DFT results

formula & case & theory & remark & E$_{IS}$ relative to neutral site + free H atom [eV] \\
\hline
an O vacancy near the interface of amorphous Al2O3 on amorphous SiO2 & 0.9 Å into the amorphous SiO2 from interface 1, total charge 0, reaction: Si-Si + a free H atom → Si• + H-Si, or a bridge of H & r2SCAN+rVV10 & one path at one site in one model; the start is hardly a minimum; the reactants have a lower arrangement; not checked against measurements & -0.14 \\